First-principles data

LaInO<sub>3</sub> (lanthanum indium oxide) (space group P6<sub>3</sub>cm), (10-10) slab, outermost layer O, subsurface LaInO, O and LaInO<sub>3</sub>, from the bulk band edges by DFT-r2SCAN => ionization energy 5.45 eV
polar orthorhombic hafnium(IV) oxide, cobalt interstitial migration, +3 charge state by RPA+ on HSE06's orbitals (remark: At the highest saddle the closed shell isn't the lowest electronic state; If the spin changes on the way, to 4 unpaired electrons, the barrier in r2SCAN could be as low as 2.86 eV; If the spin changes on the way, to 4 unpaired electrons, the barrier in HSE06 could be as low as 2.84 eV; If the spin changes on the way, to 2 unpaired electrons, the barrier in r2SCAN in the smaller cell could be as low as 3.11 eV; this method missed its lab check) => migration barrier along [0 0 1] 3.61 eV
ordered Mg<sub>0.4</sub>Cd<sub>0.6</sub>Se (space group I-4m2), electron trapped by its own lattice distortion by r2SCAN+rVV10 (remark: no self-trapped carrier was found) => E<sub>ST</sub> 0.00 eV
La4Al2O9 (space group P21/c), (001) surface, ending in 2 O over La, La, O, half a plane of O and Al, from the bulk band edges by DFT-HSE06 => ionization energy 6.13 eV
Mg<sub>2</sub>SnSiP<sub>4</sub> (space group I-4), missing phosphorus atom, in the growth that favours it most by r2SCAN with HSE06 band edges => E<sub>form</sub> at the VBM (q = -3) 9.60 eV
NiSb3 (space group Im-3), (211) surface, ending in Ni2Sb2 over 2 Sb by DFT-r2SCAN => work function φ 4.57 eV
Ca5CoO6 (space group C2/m), (10-1) surface, ending in Ca5CoO6 over Ca5CoO6 by r2SCAN+U => energy of occupied surface states above the valence band maximum 0.11 eV, direction-averaged surface stress (tensile positive) 2.0 N/m
K<sub>2</sub>In<sub>2</sub>B<sub>2</sub>P<sub>4</sub>O<sub>16</sub>(OH)<sub>2</sub>(120) surface (space group P-1), outermost layer O, subsurface O and O, from the bulk band edges by DFT-HSE06 => ionization energy 9.24 eV
Sr<sub>2</sub>AgAuO<sub>4</sub>(010) surface (space group C2/m), outermost layer half a layer of Sr, subsurface O by DFT-r2SCAN => surface relaxation Δz of the outer Sr atoms (relative to the slab center, outward positive) -0.28 Å
Mn<sub>4</sub>Co<sub>3</sub>(10-11) surface (space group R-3), outermost layer half a layer of Mn, subsurface Mn and Co by DFT-r2SCAN => surface energy σ 2.45 J/m^2
Zr2InN (space group R-3m), (10-11) surface, ending in In over Zr by DFT-r2SCAN => work function φ 3.89 eV
Cu<sub>3</sub>PSe<sub>2</sub>S<sub>2</sub>(010) surface (space group Pmn2<sub>1</sub>), outermost layer Cu<sub>2</sub>S<sub>2</sub>, subsurface CuPSe by DFT-r2SCAN => surface energy σ 0.30 J/m^2
CsAg<sub>5</sub>Te<sub>3</sub> (space group P4<sub>2</sub>/mnm), cadmium-for-silver substitution, site 4g at 0.18 0.82 0 by r2SCAN+rVV10 with HSE06 band edges => E(+/0) - E<sub>VBM</sub> 0.51 eV, E<sub>CBM</sub> - E(+/0) 0.01 eV
Sr<sub>2</sub>Al<sub>6</sub>O<sub>11</sub> (space group Pnnm), neutral missing strontium atom, site 4g at 0.04 0.15 0, Sr-rich by DFT-r2SCAN => E<sub>form</sub> 10.07 eV
CdCON<sub>2</sub>H<sub>4</sub>Cl<sub>2</sub> (space group P-1), europium-for-cadmium substitution by r2SCAN+rVV10 with HSE06 band edges => PL FWHM (300 K, electron capture, initial charge +1) 0.49 eV
Zr<sub>3</sub>SiO<sub>8</sub>(112) surface (space group I-42m), outermost layer O, subsurface O and 2 O, from the bulk band edges by DFT-r2SCAN => electron affinity χ 2.82 eV
Na<sub>2</sub>BeGeO<sub>4</sub>(10-2) surface (space group P2<sub>1</sub>/c), outermost layer Na, subsurface O, from the bulk band edges by DFT-r2SCAN => electron affinity χ 0.97 eV
CoMoTeO<sub>6</sub>(001) surface (space group P2<sub>1</sub>2<sub>1</sub>2), outermost layer 2 O, subsurface Mo, from the bulk band edges by DFT-HSE06 => electron affinity χ 4.60 eV
luzonite-type In<sub>0.25</sub>Ga<sub>0.75</sub>P (space group P-43m), phosphorus on the indium site, in the growth that favours it most by r2SCAN with HSE06 band edges => E<sub>form</sub> at the VBM (q = +2) -0.43 eV, E<sub>form</sub> at the VBM (q = +1) 0.70 eV, E<sub>form</sub> at the VBM (q = 0) 1.96 eV, E<sub>form</sub> at the VBM (q = -1) 3.85 eV, E<sub>form</sub> at the VBM (q = -2) 6.11 eV
Sr<sub>3</sub>Al<sub>2</sub>As<sub>4</sub> (space group C2/c), lithium-for-strontium substitution, site 4e at 0 0.1 0.25, in the growth that favours it most by r2SCAN+rVV10 with HSE06 band edges (remark: further charges may be stable) => E<sub>form</sub> at the VBM (q = +1) 0.96 eV, E<sub>form</sub> at the VBM (q = -1) 1.11 eV
C<sub>28</sub>H<sub>22</sub>N<sub>2</sub>O<sub>18</sub>Sm<sub>2</sub> (space group P-1), missing hydrogen atom, site 2i at 0.43 0.39 0.93 by r2SCAN+rVV10 with HSE06 band edges => zero-phonon line for hole capture in charge state -1 2.99 eV, lattice relaxation energy for hole capture by the -1 charge state 0.72 eV, mean phonon energy E<sub>ph</sub> for capture of a hole by the -1 charge state 104 meV, ΔE<sub>b</sub> (classical, nonradiative hole capture, q = -1) 1.77 eV, free-to-bound emission peak (radiative hole capture, initial q = -1) 2.26 eV, emission FWHM at room temperature for hole capture in charge state -1 0.66 eV
MnSb<sub>2</sub>O<sub>6</sub> (manganese(II) antimonate) (space group P-31m), (10-12) slab, outermost layer O, subsurface Sb, from the bulk band edges by DFT-HSE06 => electron affinity χ 4.94 eV
La<sub>2</sub>Zr<sub>2</sub>O<sub>7</sub> (lanthanum zirconium oxide) (space group C2/m), chlorine-for-oxygen substitution, site 2c at 0 0 0.5 by r2SCAN with HSE06 band edges => zero-phonon line for hole capture in charge state 0 4.73 eV, lattice relaxation energy for hole capture by the 0 charge state 1.17 eV, mean phonon energy E<sub>ph</sub> for capture of a hole by the 0 charge state 45 meV, Huang–Rhys factor (lower bound) for hole capture in the 0 charge state 26.1, ΔE<sub>b</sub> (classical, nonradiative hole capture, q = 0) 2.69 eV, free-to-bound emission peak (radiative hole capture, initial q = 0) 3.56 eV
β-calcium orthosilicate, aluminum-for-silicon substitution by r2SCAN with HSE06 band edges => E(0/-) - E<sub>VBM</sub> 1.46 eV, E<sub>CBM</sub> - E(0/-) 5.19 eV